compound, space group, method, mean longitudinal optical phonon energy [meV]
Ba3AlS4Cl, #62, r2SCAN+rVV10 and r2SCAN, 28
MgZnTe2, P3m1, r2SCAN+rVV10 and r2SCAN, 29
Ca2SnO2Se2, #12, r2SCAN, 38
SrBiO3, #15, r2SCAN, 50